Compound  Space group  Case  Theory  m$_{e}$* [mₑ]
alpha-Bi$_{2}$Se$_{3}$  -  two-dimensional (2D) nanosheet, 2 layers thick  DFT (LDA)  0.09
monoclinic Al1 Ga1 In3 N8 Y3  Cm, No. 8  -  DFT (LDA)  0.18